Calculated properties

| compound | symmetry | system | theory | remark | result |
|---|---|---|---|---|---|
| WO3 | P21/c | F interstitial (F(i)), with the pure elements as reservoirs | r2SCAN with HSE06 band edges | a lower state may be missing; not checked against measurements | defect formation enthalpy with the Fermi energy at midgap -0.37 eV; ground-state defect charge for E_F − E_V = E_g/2 2 e |
| ζ-Nb2O5 | - | H incorporated on the O sublattice (H(O)), on the 8f site with 2 Nb neighbours at a mean 1.94 Å, with the pure elements as reservoirs | hybrid DFT (HSE06) | not checked against measurements | defect formation enthalpy with the Fermi energy at midgap 2.71 eV; ground-state defect charge for E_F − E_V = E_g/2 1 e; formation energy at the VBM for charge state +1 0.62 eV; formation energy at the VBM for charge state 0 4.31 eV |
| As2Se3 | C2/m | B interstitial (B(i)), with the pure elements as reservoirs | rev-vdW-DF2 with HSE06 band edges | a lower state may be missing; not checked against measurements | defect formation enthalpy with the Fermi energy at midgap 0.63 eV; ground-state defect charge for E_F − E_V = E_g/2 1 e |
| GaAl7N8 | Cm | B incorporated on the N sublattice (B(N)), an ordered alloy, on the 4b site with 3 Al + 1 Ga neighbours at a mean 1.90 Å, with the pure elements as reservoirs | rev-vdW-DF2 with HSE06 band edges | not checked against measurements | defect formation enthalpy with the Fermi energy at midgap 6.78 eV; ground-state defect charge for E_F − E_V = E_g/2 0.00 e |
| GaN | - | Ba incorporated on the Ga sublattice (Ba(Ga)), with the pure elements as reservoirs | r2SCAN with HSE06 band edges | not converged with the cell's size; not checked against measurements | defect formation enthalpy with the Fermi energy at midgap 4.26 eV; ground-state defect charge for E_F − E_V = E_g/2 -1 e |
| ferroelectric LiTaO3 | R3c | C interstitial (C(i)), with the pure elements as reservoirs | rev-vdW-DF2 with HSE06 band edges | a lower state may be missing; not checked against measurements | defect formation enthalpy with the Fermi energy at midgap 1.46 eV; ground-state defect charge for E_F − E_V = E_g/2 4 e |
| cadmoselite (CdSe) | - | H interstitial (H(i)), with the pure elements as reservoirs | r2SCAN+rVV10 with HSE06 band edges | not checked against measurements | defect formation enthalpy with the Fermi energy at midgap 0.68 eV; ground-state defect charge for E_F − E_V = E_g/2 1 e |
| alpha-Si3N4 | - | Zn interstitial (Zn(i)), with the pure elements as reservoirs | r2SCAN with HSE06 band edges | a lower state may be missing; not checked against measurements | defect formation enthalpy with the Fermi energy at midgap 3.48 eV; ground-state defect charge for E_F − E_V = E_g/2 1 e |
| In4AsP3 | P-43m | Ge incorporated on the P sublattice (Ge(P)), an ordered alloy, with the pure elements as reservoirs | r2SCAN+rVV10 with HSE06 band edges | not checked against measurements | defect formation enthalpy with the Fermi energy at midgap 1.48 eV; ground-state defect charge for E_F − E_V = E_g/2 -1 e |
| Pb2ZrTiO6 | R3m | As incorporated on the Pb sublattice (As(Pb)), on the 3a site with 9 O neighbours at a mean 2.77 Å, with the pure elements as reservoirs | r2SCAN with HSE06 band edges | not checked against measurements | defect formation enthalpy with the Fermi energy at midgap 0.57 eV; ground-state defect charge for E_F − E_V = E_g/2 1 e |
| ZrO2 | P42/nmc | Sn on Zr's site, with the pure elements as reservoirs | hybrid DFT (HSE06) | a hybrid suits this metal reservoir poorly; not checked against measurements | defect formation enthalpy with the Fermi energy at midgap 6.22 eV; ground-state defect charge for E_F − E_V = E_g/2 0.00 e; formation energy at the VBM for charge state 0 6.22 eV; formation energy at the VBM for charge state -2 15.09 eV |
| tetragonal BaTiO3 | - | Na incorporated on the Ti sublattice (Na(Ti)), with the pure elements as reservoirs | r2SCAN with HSE06 band edges | the perfect host is probably unstable at 0 K; not checked against measurements | defect formation enthalpy with the Fermi energy at midgap 7.06 eV; ground-state defect charge for E_F − E_V = E_g/2 -3 e |
| zinc-blende BAs | - | Na interstitial (Na(i)), with the pure elements as reservoirs | hybrid DFT (HSE06) | a lower state may be missing; not checked against measurements | defect formation enthalpy with the Fermi energy at midgap 4.16 eV; ground-state defect charge for E_F − E_V = E_g/2 1 e; formation energy at the VBM for charge state +1 3.25 eV |
| 2H-WS2 | P63/mmc | O incorporated on the S sublattice (O(S)), with the pure elements as reservoirs | rev-vdW-DF2 with HSE06 band edges | not checked against measurements | defect formation enthalpy with the Fermi energy at midgap -1.37 eV; ground-state defect charge for E_F − E_V = E_g/2 0.00 e |
| ScAl7N8 | Cm | Co interstitial (Co(i)), an ordered alloy, with the pure elements as reservoirs | hybrid DFT (HSE06) | a lower state may be missing; a hybrid suits this metal reservoir poorly; not checked against measurements | defect formation enthalpy with the Fermi energy at midgap 3.44 eV; ground-state defect charge for E_F − E_V = E_g/2 1 e; formation energy at the VBM for charge state +3 -2.15 eV; formation energy at the VBM for charge state +2 -1.20 eV; formation energy at the VBM for charge state +1 0.75 eV; formation energy at the VBM for charge state 0 4.61 eV |
| CuAu-ordered GaAlAs2 | - | Sb incorporated on the As sublattice (Sb(As)), an ordered alloy, with the pure elements as reservoirs | r2SCAN with HSE06 band edges | not checked against measurements | defect formation enthalpy with the Fermi energy at midgap 0.82 eV; ground-state defect charge for E_F − E_V = E_g/2 0.00 e |
| α-GeSe | Pnma | N incorporated on the Se sublattice (N(Se)), with the pure elements as reservoirs | r2SCAN+rVV10 with HSE06 band edges | not checked against measurements | defect formation enthalpy with the Fermi energy at midgap 1.34 eV; ground-state defect charge for E_F − E_V = E_g/2 -1 e |
| inverse spinel Zn2SnO4 | P4122 | Gd incorporated on the Zn sublattice (Gd(Zn)), on the 4c site with 4 O neighbours at a mean 1.99 Å, with the pure elements as reservoirs | rev-vdW-DF2 with HSE06 band edges | the guest's 4f shell is frozen; not checked against measurements | defect formation enthalpy with the Fermi energy at midgap -4.84 eV; ground-state defect charge for E_F − E_V = E_g/2 1 e |
| GeSi3 | P-4m2 | Cu incorporated on the Ge sublattice (Cu(Ge)), an ordered alloy, with the pure elements as reservoirs | r2SCAN with HSE06 band edges | not checked against measurements | defect formation enthalpy with the Fermi energy at midgap 2.29 eV; ground-state defect charge for E_F − E_V = E_g/2 0.00 e |
| wurtzite CdS | P63mc | O incorporated on the S sublattice (O(S)), with the pure elements as reservoirs | rev-vdW-DF2 with HSE06 band edges | not checked against measurements | defect formation enthalpy with the Fermi energy at midgap -0.66 eV; ground-state defect charge for E_F − E_V = E_g/2 0.00 e |
| HfSiO4 | I41/amd | Ti on Si's site, with the pure elements as reservoirs | hybrid DFT (HSE06) | a hybrid suits this metal reservoir poorly; not checked against measurements | defect formation enthalpy with the Fermi energy at midgap 0.12 eV; ground-state defect charge for E_F − E_V = E_g/2 0.00 e; formation energy at the VBM for charge state +2 -0.11 eV; formation energy at the VBM for charge state 0 0.12 eV; formation energy at the VBM for charge state -1 5.71 eV; formation energy at the VBM for charge state -2 12.78 eV |
| B-Ta2O5 | - | F incorporated on the O sublattice (F(O)), on the 8f site with 2 Ta neighbours at a mean 1.92 Å, with the pure elements as reservoirs | hybrid DFT (HSE06) | not checked against measurements | defect formation enthalpy with the Fermi energy at midgap -1.60 eV; ground-state defect charge for E_F − E_V = E_g/2 1 e; formation energy at the VBM for charge state +1 -3.98 eV; formation energy at the VBM for charge state 0 0.55 eV |
| InSb | - | Mg incorporated on the In sublattice (Mg(In)), with the pure elements as reservoirs | hybrid DFT (HSE06) | an unsure finite-size correction; not checked against measurements | defect formation enthalpy with the Fermi energy at midgap 0.07 eV; ground-state defect charge for E_F − E_V = E_g/2 -1 e; formation energy at the VBM for charge state -1 0.25 eV |
| In3AlAs4 | P-43m | B interstitial (B(i)), an ordered alloy, with the pure elements as reservoirs | hybrid DFT (HSE06) | a lower state may be missing; not checked against measurements | defect formation enthalpy with the Fermi energy at midgap 3.35 eV; ground-state defect charge for E_F − E_V = E_g/2 1 e; formation energy at the VBM for charge state +3 2.56 eV; formation energy at the VBM for charge state +1 2.84 eV |
| cubic SrTiO3 | Pm-3m | C incorporated on the Sr sublattice (C(Sr)), with the pure elements as reservoirs | rev-vdW-DF2 with HSE06 band edges | not checked against measurements | defect formation enthalpy with the Fermi energy at midgap 5.59 eV; ground-state defect charge for E_F − E_V = E_g/2 2 e |
| zinc-blende GeSi | F-43m | Bi incorporated on the Ge sublattice (Bi(Ge)), with the pure elements as reservoirs | r2SCAN with HSE06 band edges | not checked against measurements | defect formation enthalpy with the Fermi energy at midgap 1.54 eV; ground-state defect charge for E_F − E_V = E_g/2 1 e |
| InAs | - | Ti incorporated on the In sublattice (Ti(In)), with the pure elements as reservoirs | rev-vdW-DF2 with HSE06 band edges | not checked against measurements | defect formation enthalpy with the Fermi energy at midgap -0.37 eV; ground-state defect charge for E_F − E_V = E_g/2 1 e |
| tetragonal rutile SnO2 | - | Si incorporated on the O sublattice (Si(O)), with the pure elements as reservoirs | r2SCAN with HSE06 band edges | an unsure finite-size correction; not checked against measurements | defect formation enthalpy with the Fermi energy at midgap 0.40 eV; ground-state defect charge for E_F − E_V = E_g/2 4 e |
| wurtzite BeO | P63mc | Ti incorporated on the Be sublattice (Ti(Be)), with the pure elements as reservoirs | rev-vdW-DF2 with HSE06 band edges | not checked against measurements | defect formation enthalpy with the Fermi energy at midgap 3.96 eV; ground-state defect charge for E_F − E_V = E_g/2 1 e |
| sinoite (Si2ON2) | - | K incorporated on the Si sublattice (K(Si)), with the pure elements as reservoirs | hybrid DFT (HSE06) | not checked against measurements | defect formation enthalpy with the Fermi energy at midgap 8.89 eV; ground-state defect charge for E_F − E_V = E_g/2 -2 e; formation energy at the VBM for charge state +2 8.47 eV; formation energy at the VBM for charge state +1 9.40 eV; formation energy at the VBM for charge state -1 12.82 eV; formation energy at the VBM for charge state -2 15.49 eV |
| YAG (Y3Al5O12) | Ia-3d | C interstitial (C(i)), with the pure elements as reservoirs | r2SCAN with HSE06 band edges | a lower state may be missing; not checked against measurements | defect formation enthalpy with the Fermi energy at midgap 6.14 eV; ground-state defect charge for E_F − E_V = E_g/2 2 e |
| hexagonal La2O3 | P-3m1 | Ta incorporated on the La sublattice (Ta(La)), with the pure elements as reservoirs | rev-vdW-DF2 with HSE06 band edges | not checked against measurements | defect formation enthalpy with the Fermi energy at midgap 1.52 eV; ground-state defect charge for E_F − E_V = E_g/2 2 e |